Task: estimate the r2SCAN, with independent particles result for tetragonal Sr<sub>2</sub>RhO<sub>4</sub> (distrontium rhodate) [I4/mmm, No. 139].
Answer: film extinction coefficient at 248 nm 0.85 and thin-film refractive index (n) at λ = 248 nm 2.51

Task: estimate the r2SCAN with the gap of HSE06, with independent particles result for trigonal Ru<sub>2</sub>BaO<sub>6</sub> [P-31m, No. 162].
Answer: film extinction coefficient at 248 nm 1.09 and thin-film refractive index (n) at λ = 248 nm 2.23

Q: What does r2SCAN, with independent particles give for cubic GaMnV<sub>6</sub> [Pm-3, No. 200]?
A: The film extinction coefficient at 248 nm is 3.22 and the thin-film refractive index (n) at λ = 248 nm is 1.64.

Q: What does r2SCAN, with independent particles give for tetragonal FeAl (iron monoaluminide) [P4/mmm, No. 123]?
A: The film extinction coefficient at 248 nm is 1.94 and the thin-film refractive index (n) at λ = 248 nm is 2.31.